Simulation summary

[r2SCAN+U] NiMnO₂(OH) in No. 36: Psp = 23.6 μC cm⁻², upper limit of the energy barrier to polarisation reversal = 13.5 meV atom⁻¹
[r²SCAN] Ca3Sn2O7 in Cmc21: Psp = 11.8 μC cm⁻², upper limit of the energy barrier to polarisation reversal = 33.1 meV atom⁻¹, polar well depth ΔE per atom (upper bound) = 33.1 meV atom⁻¹, ideal polarisation reversal field (upper limit) = 53.0 MV/cm, nonpolar reference energy per atom above the polar state = 33.1 meV atom⁻¹
[r²SCAN] Ca3Fe2N4 in Imm2: Psp = 10.3 μC cm⁻², upper limit of the energy barrier to polarisation reversal = 8.9 meV atom⁻¹, polar well depth ΔE per atom (upper bound) = 5.0 meV atom⁻¹, ideal polarisation reversal field (upper limit) = 33.3 MV/cm, nonpolar reference energy per atom above the polar state = 5.0 meV atom⁻¹
[r2SCAN+rVV10] Mg₃Ga₂Se₆ in No. 146: Psp = 53.0 μC cm⁻², upper limit of the energy barrier to polarisation reversal = 84.4 meV atom⁻¹, polar well depth ΔE per atom (upper bound) = 74.9 meV atom⁻¹, ideal polarisation reversal field (upper limit) = 33.7 MV/cm, nonpolar reference energy per atom above the polar state = 74.9 meV atom⁻¹
[r²SCAN] La₂AgGaS₅ in No. 36: Psp = 41.8 μC cm⁻², upper limit of the energy barrier to polarisation reversal = 66.9 meV atom⁻¹, polar well depth ΔE per atom (upper bound) = 18.9 meV atom⁻¹, ideal polarisation reversal field (upper limit) = 38.8 MV/cm, nonpolar reference energy per atom above the polar state = 18.9 meV atom⁻¹
[r²SCAN] Ba3Y4O9 in R32: Psp = 0.0 μC cm⁻²
[r2SCAN+rVV10] ordered W₀.₅Mo₀.₅Se₂ in No. 187: Psp = 0.0 μC cm⁻²
[r²SCAN] Sr₃Lu₄O₉ in No. 146: Psp = 13.5 μC cm⁻², upper limit of the energy barrier to polarisation reversal = 24.2 meV atom⁻¹, polar well depth ΔE per atom (upper bound) = 15.2 meV atom⁻¹, ideal polarisation reversal field (upper limit) = 29.0 MV/cm, nonpolar reference energy per atom above the polar state = 24.2 meV atom⁻¹
[r2SCAN+U+rVV10] RbTiI3 in P1: Psp = 0.0 μC cm⁻²
[r2SCAN+U] CaNiO₃ in No. 186: Psp = 46.3 μC cm⁻², upper limit of the energy barrier to polarisation reversal = 16.4 meV atom⁻¹, polar well depth ΔE per atom (upper bound) = -54.6 meV atom⁻¹, ideal polarisation reversal field (upper limit) = 7.8 MV/cm, nonpolar reference energy per atom above the polar state = 16.4 meV atom⁻¹
[r²SCAN] Cu2WO4 in P-1: Psp = 0.0 μC cm⁻²
[r²SCAN] ordered Ba₀.₅Ca₀.₅Ga₂O₄ in No. 44: Psp = 87.1 μC cm⁻², upper limit of the energy barrier to polarisation reversal = 97.2 meV atom⁻¹, polar well depth ΔE per atom (upper bound) = 97.2 meV atom⁻¹, ideal polarisation reversal field (upper limit) = 34.6 MV/cm, nonpolar reference energy per atom above the polar state = 97.2 meV atom⁻¹
[r2SCAN+U] Ba₂V₃O₉ in No. 4: Psp = 7.9 μC cm⁻², upper limit of the energy barrier to polarisation reversal = 6.9 meV atom⁻¹
[r²SCAN] Ca₃Gd₄O₉ in No. 146: Psp = 18.2 μC cm⁻², upper limit of the energy barrier to polarisation reversal = 7.6 meV atom⁻¹, polar well depth ΔE per atom (upper bound) = 7.6 meV atom⁻¹, ideal polarisation reversal field (upper limit) = 6.7 MV/cm, nonpolar reference energy per atom above the polar state = 7.6 meV atom⁻¹
[r²SCAN] WO₃ (tungsten trioxide) in No. 185: Psp = 42.8 μC cm⁻², upper limit of the energy barrier to polarisation reversal = 4.3 meV atom⁻¹, polar well depth ΔE per atom (upper bound) = 4.3 meV atom⁻¹, ideal polarisation reversal field (upper limit) = 1.7 MV/cm, nonpolar reference energy per atom above the polar state = 4.3 meV atom⁻¹
[r²SCAN] ordered PbZr₀.₂₅Ti₀.₇₅O₃ in No. 107: Psp = 100 μC cm⁻², upper limit of the energy barrier to polarisation reversal = 35.1 meV atom⁻¹, polar well depth ΔE per atom (upper bound) = 35.1 meV atom⁻¹, ideal polarisation reversal field (upper limit) = 6.4 MV/cm, nonpolar reference energy per atom above the polar state = 35.1 meV atom⁻¹